r²SCAN+rVV10 predicts that the (001) surface of monoclinic Si₂BP [Cc, #9] (remark: may be polar) has a surface energy of 1.77 J/m². r2SCAN gives the (100) surface of cubic Ti₆PdIn [Pm-3, #200] a surface energy of 1.85 J/m².